FeGa3Mg2 (Cmcm, orthorhombic) | optPBE-vdW (remark: doubtful: it includes the strain energy of another functional's geometry) | formation energy: -0.15 eV/atom
ordered FeAsTe0.75Se0.25 (P1, triclinic) | PET-OMat-S (machine-learned potential) | formation energy: -0.26 eV/atom
Nb2Ru3Ti (P4/mmm, tetragonal) | rev-vdW-DF2 (remark: doubtful: it includes the strain energy of another functional's geometry) | formation energy: -0.37 eV/atom
Hf3Si2 (P4/mbm) | r²SCAN | formation energy: -0.84 eV/atom
Nb2O5 (Pmmn) | GGA-PBEsol (remark: doubtful: it includes the strain energy of another functional's geometry) | formation energy: -2.66 eV/atom [experimental value: Nb2O5 (high-temperature form, P2/m): formation enthalpy = -454 kcal/mol (298 K)]
HfS2Cl2 (C2/m), sheet, 1 layer | r2SCAN+D3(BJ) | formation energy: -1.61 eV/atom
Sc6TaO12 (R-3) | r2SCAN+rVV10 | formation energy: -3.64 eV/atom
HfTi2Te6 (P-31m) | r2SCAN+D3(BJ) | formation energy: -0.87 eV/atom